First-principles data

Bi4Te5S in Cm
functional: HSE06
remark: without spin-orbit coupling
calculated electronic band gap: 0.85 eV